Computed values

DFT (r2SCAN) predicts that SrCu2Al5 [Immm] has a magnitude of e²qQ/h at the Cu site of 2.73 MHz and a highest zero-field quadrupole resonance frequency of the Cu nuclei of 1.37 MHz.
DFT (r2SCAN) gives MgAg4Ga4 [C2/m] a Re(ε) at 633 nm of -22 and an ε″(633 nm) of 16.
r²SCAN shifted to the HSE06 gap+SOC predicts that orthorhombic bismuth triborate has a refractive index along the a axis at 589 nm of 2.08, a refractive index n along [010] at λ = 589 nm of 2.08 and a refractive index n in the crystallographic c direction at λ = 589 nm of 2.12. Experimentally, BiB3O6 (C2) has a refractive index of 1.784 (single crystal, at 1064 nm, middle principal value, 298 K) and a refractive index of 1.919 (single crystal, greatest principal value).
r²SCAN+rVV10 predicts that CsRbMoSeS2 [C2/m] has an electron mass 12° off the a-axis of 1.9 m_e, an electron m* at 12° relative to the a–b plane normal of 6.0 m_e and a b-axis electron effective mass of 6.5 m_e.
DFT (r2SCAN) gives ThPtAl4Ge2 [R-3m] a plasma frequency ωp of 3.73 eV, an RMS Fermi velocity of 6.13 ×10⁵ m/s, a ρ·λ of 22.6 ×10⁻¹⁶ Ω m², a minimum plasma frequency of 2.11 eV, a maximum plasma frequency of 4.32 eV and a ρλ product along the best axis of 17.0 ×10⁻¹⁶ Ω m².
r²SCAN+U gives DyCrO4 (dysprosium chromate) [I4_122] a fully spin-polarised energy range at the top of the valence band of 2.10 eV and a conduction band edge splitting ΔEc between spin channels of 0.65 eV.
DFT (r2SCAN) gives ordered Hf0.25Zr0.75O2 [P1] an electron effective mass m* of 2.90 m_e.
r²SCAN+rVV10 shifted to the HSE06 gap predicts that Ba2TeS [P4/mmm] has a theoretical absorption edge offset above Eg of 0.26 eV, an E_onset (direct absorption, α = 10/μm) of 3.00 eV, a direct optical absorption coefficient α at λ = 589 nm of 0.00 per μm and a η_max of an ideal 0.5 μm thick solar cell (direct transitions only) of 9.3 %.
r²SCAN+SOC gives AlSiP3 [Pnma] a spin-orbit-induced spin splitting in the valence band of 0.00 meV, an α (VB spin splitting) of 0.00 eV Å, an energy separation of the spin-split conduction bands of 0.00 meV and a k-linear conduction-band spin-splitting coefficient of 0.00 eV Å.
r²SCAN+SOC gives Ac2CdZrO6 [P21/c] a r2SCAN Eg w/ SOC of 4.23 eV.
r²SCAN+U predicts that InPuSnCl6 [P4_2nm] has a magnitude of the Pu spin magnetic moment with spin-orbit coupling of 4.56 μB and a total ms (with SOC) of 4.85 μB per formula unit.
DFT (r2SCAN) gives KGdBeF6 [P2_1/m] a net spin moment of 0.78 μ_B/atom.